Relaxed structures from a DFT study of the reaction SiH2Cl* → SiHCl* + H* (decomposition of an adsorbed fragment; the group's H moves to a surface Si atom that is three or more bonds from its site, and its Si atom bonds to a surface Si atom that is two bonds from its site) at the two atoms of one dimer (Si-SiH2Cl and Ge-Cl) on otherwise clean Si(001)-2×1

They can include metastable forms and reference structures, such as a clean host or a free molecule. Learned potentials proposed many of the starting structures, and made any amorphous part.

A slab (Cl2GeH34Si112), relaxed in r2SCAN+rVV10 with the first 64 atoms held:
149
Lattice="15.3748 0 0 0 15.3748 0 0 0 25" pbc="T T F"
H 1.922 0.789 6
H 5.766 0.789 6
H 9.609 0.789 6
H 13.453 0.789 6
H 1.922 3.055 6
H 5.766 3.055 6
H 9.609 3.055 6
H 13.453 3.055 6
H 1.922 4.633 6
H 5.766 4.633 6
H 9.609 4.633 6
H 13.453 4.633 6
H 1.922 6.899 6
H 5.766 6.899 6
H 9.609 6.899 6
H 13.453 6.899 6
H 1.922 8.476 6
H 5.766 8.476 6
H 9.609 8.476 6
H 13.453 8.476 6
H 1.922 10.742 6
H 5.766 10.742 6
H 9.609 10.742 6
H 13.453 10.742 6
H 1.922 12.32 6
H 5.766 12.32 6
H 9.609 12.32 6
H 13.453 12.32 6
H 1.922 14.586 6
H 5.766 14.586 6
H 9.609 14.586 6
H 13.453 14.586 6
Si 1.922 1.922 6.968
Si 5.766 1.922 6.968
Si 9.609 1.922 6.968
Si 13.453 1.922 6.968
Si 1.922 5.766 6.968
Si 5.766 5.766 6.968
Si 9.609 5.766 6.968
Si 13.453 5.766 6.968
Si 1.922 9.609 6.968
Si 5.766 9.609 6.968
Si 9.609 9.609 6.968
Si 13.453 9.609 6.968
Si 1.922 13.453 6.968
Si 5.766 13.453 6.968
Si 9.609 13.453 6.968
Si 13.453 13.453 6.968
Si 0 1.922 8.327
Si 3.844 1.922 8.327
Si 7.687 1.922 8.327
Si 11.531 1.922 8.327
Si 0 5.766 8.327
Si 3.844 5.766 8.327
Si 7.687 5.766 8.327
Si 11.531 5.766 8.327
Si 0 9.609 8.327
Si 3.844 9.609 8.327
Si 7.687 9.609 8.327
Si 11.531 9.609 8.327
Si 0 13.453 8.327
Si 3.844 13.453 8.327
Si 7.687 13.453 8.327
Si 11.531 13.453 8.327
Si 15.308 0.001 9.683
Si 3.905 3.845 9.687
Si 7.669 3.846 9.694
Si 15.347 3.844 9.689
Si 11.568 3.852 9.705
Si 3.858 7.681 9.678
Si 7.637 7.686 9.68
Si 11.573 7.674 9.668
Si 15.322 7.683 9.679
Si 3.897 11.54 9.669
Si 7.665 11.535 9.674
Si 11.604 11.541 9.668
Si 15.366 11.535 9.68
Si 3.867 15.372 9.695
Si 7.63 15.371 9.696
Si 11.529 15.368 9.702
Si 1.889 0.002 10.94
Si 1.945 3.844 10.94
Si 1.897 7.687 10.943
Si 9.613 7.657 10.911
Si 1.955 11.534 10.941
Si 9.645 11.559 10.905
Si 9.61 3.866 10.995
Si 9.566 15.349 10.995
Si 13.419 0.004 11.142
Si 5.737 7.673 11.119
Si 13.442 7.673 11.133
Si 13.49 11.539 11.126
Si 5.775 11.556 11.113
Si 5.793 3.844 11.152
Si 13.468 3.845 11.153
Si 5.747 15.366 11.165
Si 9.71 9.61 12.13
Si 1.915 1.923 12.268
Si 9.592 1.919 12.297
Si 1.913 5.765 12.27
Si 9.592 5.803 12.336
Si 1.944 9.611 12.268
Si 9.548 13.409 12.328
Si 1.916 13.456 12.268
Si 5.741 9.619 12.463
Si 13.507 9.61 12.509
Si 13.456 13.454 12.544
Si 5.76 1.922 12.565
Si 13.442 1.92 12.562
Si 5.755 5.772 12.563
Si 13.442 5.764 12.568
Si 5.774 13.438 12.585
Si 7.855 9.62 13.483
Si 11.467 9.65 13.685
Si 0.101 1.816 13.807
Si 7.781 1.821 13.834
Si 3.727 2.03 13.807
Si 11.412 2.02 13.826
Si 3.726 5.655 13.803
Si 11.405 5.678 13.823
Si 0.102 5.876 13.811
Si 0.129 9.501 13.798
Si 3.764 9.72 13.801
Si 3.729 13.344 13.804
Si 11.419 13.397 13.79
Si 0.104 13.561 13.808
Si 7.746 5.877 13.889
Si 7.779 13.437 13.911
Si 0.986 3.846 14.544
Si 2.863 7.694 14.53
Si 0.998 11.533 14.536
Si 2.846 15.373 14.543
Si 10.491 0.011 14.563
Si 8.69 3.844 14.591
Ge 10.827 7.724 14.937
Si 8.385 7.904 15.001
Si 8.389 11.358 14.978
Si 10.785 11.471 14.991
Si 0.622 0.002 15.266
Si 3.211 3.844 15.269
Si 10.908 3.849 15.252
Si 0.642 7.693 15.264
Si 3.222 11.53 15.263
Si 8.285 15.349 15.254
H 6.099 9.629 16.259
Si 7.582 9.638 16.444
H 11.35 11.443 16.369
Cl 11.627 7.859 16.969
Cl 7.961 9.642 18.467
